Calculated properties

Formula	Method	Elastic shear modulus [GPa]	Young's modulus of elasticity [GPa]	measured
beta-Bi2O3	r2SCAN+rVV10	34	80	Bi2O3 (β (tetragonal)): Young's modulus 90 GPa (490 nm film on fused quartz, (021) oriented, nanoindentation)